DFT results

When RhIrY₂ in P4/mmm, tetragonal is calculated with HSE06, the density of states within about 0.4 eV of the Fermi energy is 0.339 states/eV per atom. We ran PET-OMAD-S (machine-learned potential) on CaPtAl4 in Cmcm and found that its K0 is 78 GPa. When In substituting for Mn (12-fold site) in antiperovskite Mn4N in Pm-3m (1 in 32) is calculated with AM05, the density of states within about 0.4 eV of the Fermi energy is 1.136 states/eV per atom, the degree of spin polarisation around EF is 7.03 %, the net spin magnetic moment per cell is 90.6 Bohr magnetons and the largest local magnetic moment (spin contribution) is 3.676 Bohr magnetons. When NaMg2AlSe2S2 in Fmm2 is calculated with PBEsol, the Se–neighbour distance averaged over the 4 closest atoms is 2.583 angstrom. When GaFe₂Mn in Immm, orthorhombic is calculated with PBEsol, the net spin moment is 1.4 μB per atom. We ran LDA on the (100) surface of Rh3Al in I4/mmm (5.7 Å film) and found that its density of states within about 0.2 eV of the Fermi energy is 1.201 states/eV per atom. When Br incorporated on the O sublattice in cubic rhenium trioxide (1/24 substitution) is calculated with HSEsol, the density of states within about 0.4 eV of the Fermi energy is 0.211 states/eV per atom. When Nb incorporated on the Sc sublattice in Sc₂MgSi₂ in P4/mbm, tetragonal (1/12 substitution) is calculated with PBEsol, the density of states within about 0.4 eV of the Fermi energy is 0.415 states/eV per atom. We ran HISS on CuRu₄Nb₃ (100) in I4/mmm, tetragonal (8.8 Å thick film) (remark: doubtful: it includes the strain energy of another functional's geometry) and found that its E_surf is 3.0 J m-2. We ran HSE06 on the (100) surface of Pb3SeTe2 in Pmmn (6.7 Å film) and found that its ionization potential (IP) is 4.6 eV. When As substituting for Ge (next to 5 Ge, 2 Mo and 3 Ti) in TiMo2Ge6 in C222 (1 in 24) is calculated with r2SCAN, the density of states within about 0.4 eV of the Fermi energy is 0.382 states/eV per atom. We ran optB88-vdW on a neutral Ta monovacancy (site 1 of 2) in TiTa₂HfO₈ in Cm, monoclinic (vs. pure elements, 36 atoms/cell) (remark: doubtful: it includes the strain energy of another functional's geometry) and found that its formation enthalpy is 1.2 eV. When GaInB₂As₄ (010) in P1, triclinic (3.7 Å thick film) is calculated with LDA, the ionization potential (IP) is 5.3 eV. We ran HSE06 on LiKS (11-20) in P6₃/mmc, hexagonal (6.2 Å thick film) and found that its calculated energy band gap is 3.0 eV. When Li substituting for Zr in ZrS in P4/nmm (25% Li) is calculated with SCAN+rVV10, the density of states within about 0.4 eV of the Fermi energy is 0.436 states/eV per atom. We ran HSE06 on Cd incorporated on the Bi sublattice (site 2 of 2) in Bi₂Sr₂O₅ in Pnma, orthorhombic (1/8 substitution) and found that its ΔE_sub is 2.6 eV.